## BiS₃Sc (space group P2₁/m)
r2SCAN-L results
hole effective mass (harmonic mean over directions): 0.616 m_0

## HgMg₅S₂Se₂Te₂ (space group P1)
r2SCAN results
remark: doubtful
hole effective mass (harmonic mean over directions): 0.735 m_0